Calculated properties

[r2SCAN meta-GGA] scandium titanium nitride ScTi₅N₄ in C2/m: density = 4.85 g/cm³, energy above competing phases = 67 meV/atom, cohesive energy = 6.30 eV/atom, states at Fermi level = 0.40 per eV per atom